Compound, Case, Theory, Remark, Result
Si(110) with each topmost Si atom capped by a single H, "band of the bend of SiH bonded to three Si (6 modes per cell) at the reacting site before the step Si-H* + SiMe3(NMe2) → Si-SiMe3* + HNMe2, supercell cross-section 1.3 nm²", r2SCAN+rVV10, -, intensity-weighted ⟨ν̃_harm⟩ 624 cm^-1; harmonic frequency of the deuterated isotopologue (D replacing H) 466 cm^-1
low-cristobalite SiO2(101) (single-silanol coverage: 4.9 nm⁻²), "band of the antisymmetric N-C stretch of CH3 bonded to N (mixed with the rock of CH3 bonded to N; bend of OH bonded to Si; the lower in wavenumber of 2 such; one mode per cell) at the reacting site after the step O-H* + HfCp(NMe2)3 → O-Hf(C5H5)(NMe2)2* + HNMe2, supercell cross-section 1.6 nm²", r2SCAN+rVV10, such values missed their lab check in r2SCAN+rVV10; the product may have lower forms, harmonic normal-mode frequency 1132 cm^-1